Calculated properties

[r2SCAN+rVV10] hydroxylated wurtzite ZnO(0001) with 5.6 bridging OH per nm², etch step *Zn + *OH + HF(g) + H2O(g) → *Zn-F + H2O(g) + H2O(g) (HF turning OH into H2O, with H2O as the proton's relay), 1.08 nm² supercell (remark: not checked against measurements; a better way to the gas may need less; a higher saddle may lie on the way; other bonds change too; the polar slab has an unscreened field; the saddle covers only a later part of the step): overall reaction barrier, taken as the greatest climb from any state to a later one on the energy profile including desorption = 2.62 eV